| crystal | space group | case | theory | remark | result | expt. |
|---|---|---|---|---|---|---|
| cubic CuGaC4N4 | P-43m | - | HSE | - | computed minimum direct band gap 4.733 eV | - |
| orthorhombic PZO | - | - | rev-vdW-DF2 | - | electron band mass 0.36 m_0 | - |
| hexagonal calcium rhodium silicide (CaRh3Si2) | P6/mmm | - | r2SCAN+SOC | - | formation energy per atom -0.95 eV per atom | - |
| trigonal iron silicide (Fe5Si) | P-3m1 | - | GGA-PBEsol | - | elastic tensor component C13 132.9 GPa; elastic tensor component C33 427.2 GPa; elastic tensor component C44 84.09 GPa; highest spin magnetic moment among all atomic sites 2.322 Bohr magnetons; magnetocrystalline anisotropy K per atom (K > 0 for an easy axis) -0.006 meV atom⁻¹; volumetric magnetocrystalline anisotropy K_mc (positive for easy axis, negative for easy plane) -0.085 MJ/m³ | - |
| monoclinic Se2I | C2/m | - | TASK | - | computed minimum direct band gap 1.172 eV | - |
| orthorhombic Hf-Mn-Co-Pt compound HfMnCoPt | Pmmm | -1% equibiaxial strain in (001) | optB86b-vdW | - | magnetic moment per atom 0.94 μB per atom | - |
| monoclinic BaSrNi2Rh4In8 | P2/m | - | HSE | - | formation energy per atom -0.45 eV per atom | - |
| tetragonal copper(I) oxide | P42/mnm | - | r²SCAN | - | computed E_gap 0.00 eV | Cu2O (phase not stated): band gap 2.17 eV (low temperature, yellow exciton series gap) |
| tetragonal Cr-Mo compound Cr5Mo2 | I4/mmm | - | r²SCAN | - | mean atomic volume 12.6 Å^3/atom | - |
| orthorhombic Hf-Ti-Fe compound Hf3TiFe2 | Amm2 | - | rMS-RPBEl | - | DOS near E_F (about ±0.2 eV) 0.902 states/eV per atom; spin polarisation of the electronic states near the Fermi level -4.82 %; highest spin magnetic moment among all atomic sites 0.637 Bohr magnetons | - |
| NiZrGeAs | P4/nmm | - | PET-OMat-S (machine-learned potential) | - | softest optical mode frequency at q = 0 (negative if unstable) 101.0 cm⁻¹ | - |
| monoclinic cadmium aluminate | P21/m | +2% equibiaxial strain in (001) | r²SCAN | - | electron band mass 0.38 m_0 | - |
| tetragonal Sr-Eu-Hg-Sn compound SrEuHg4Sn4 | P4mm | - | r²SCAN | - | formation energy per atom -0.31 eV per atom | - |
| tetragonal indium monoselenide | I4/mmm | +1% (001) biaxial strain, out-of-plane dimension fixed | r²SCAN | - | mean nearest-neighbour (NN) spacing 2.644 angstrom; minimum first-shell distance around Se 2.644 angstrom; maximum first-shell Se–neighbour separation r_max 3.385 angstrom | - |
| FeCu2 | P21/m | - | PBEsol+DMFT | not the ground state | largest local d moment surviving at long times in the paramagnet 2.220 Bohr magnetons; maximum instantaneous local moment of a d shell 2.539 Bohr magnetons | - |
| cubic Nb-Cu compound NbCu3 | Fm-3m | - | GGA-PBEsol | - | bulk modulus B 183 GPa | - |
| trigonal CrMoSi2C4 | P3m1 | - | r²SCAN | - | DOS near E_F (about ±0.4 eV) 0.224 states/eV per atom; spin polarisation of the electronic states near the Fermi level 8.30 %; highest spin magnetic moment among all atomic sites 2.184 Bohr magnetons | - |
| cubic GeC2N4 | Pn-3m | - | GGA-PBEsol | - | mean atomic volume 23.2 Å^3/atom | - |
| trigonal AlSiO3 | P-31m | +0.5% equibiaxial strain in (0001) | GGA-PBEsol | - | electron band mass 1.04 m_0 | - |
| CaMgZn2Se4 | Imm2 | - | r²SCAN | - | configurational energy (Amm2 ordering taken as zero) 4.988 meV atom⁻¹ | - |
| monoclinic gadolinium manganese oxide (Gd2Mn2O7) | C2/m | uniaxial strain ∥ [100]: -2.4% | HSE | - | magnetic moment per atom 1.82 μB per atom | - |
| monoclinic tantalum selenide (Ta2Se3) | P21/m | -3% equibiaxial strain in (001) | PET-OMat-S (machine-learned potential) | - | energy relative to the unstrained structure 13.92 meV atom⁻¹; average in-plane stress (σ_xx + σ_yy)/2 (tensile > 0) -3.982 GPa | - |
| trigonal Co-Al compound Co5Al3 | P3m1 | - | PET-OMat-S (machine-learned potential) | - | softest optical mode frequency at q = 0 (negative if unstable) 57.93 cm⁻¹ | - |
| trigonal Pd-In compound Pd3In2 | P-3m1 | - | GGA-PBEsol | - | softest optical mode frequency at q = 0 (negative if unstable) 79.79 cm⁻¹ | - |
| monoclinic Pb3STeSe | C2/m | +2.4% equibiaxial strain in (100) | HSE | doubtful | harmonic average of the effective mass of holes over crystal directions 0.154 m_0 | - |
| monoclinic C2H3InClN | P21/m | pressure: 0.5 GPa | r2SCAN+D3(BJ) | - | harmonic average of the effective mass of holes over crystal directions 0.166 m_0 | - |
| tetragonal Mg4BiSe2Cl | I4/mmm | - | MACE-MPA-0 (machine-learned potential) | - | softest optical mode frequency at q = 0 (negative if unstable) 42.47 cm⁻¹ | - |
| Ti2Cu2Co2ZnAl | P-4m2 | - | WC | doubtful: it includes the strain energy of another functional's geometry | formation energy per atom -0.32 eV per atom | - |
| tetragonal potassium indium bromide (K3In2Br5) | I4/mmm | -3.6% (100) biaxial strain, out-of-plane dimension fixed | evGW@r2SCAN | - | computed minimum direct band gap 2.993 eV | - |
| tetragonal V-Ru-Co-Al compound VRuCoAl | P4mm | - | r²SCAN | - | DOS near E_F (about ±0.2 eV) 0.499 states/eV per atom; mean Fermi speed 2.097 10⁵ m/s; spin polarisation of the electronic states near the Fermi level 84.18 %; Voigt–Reuss–Hill shear modulus 119.8 GPa; Hill Young's modulus E_H 302.8 GPa; elastic tensor component C11 372.8 GPa | - |
| trigonal PbSbAsO6 | P312 | in the BaSbAsO6 lattice | GGA-PBEsol | - | electron band mass 0.33 m_0 | - |
| W2IrPt | Pmmm | - | HSE | - | DOS near E_F (about ±0.2 eV) 0.387 states/eV per atom; mean Fermi speed 6.726 10⁵ m/s | - |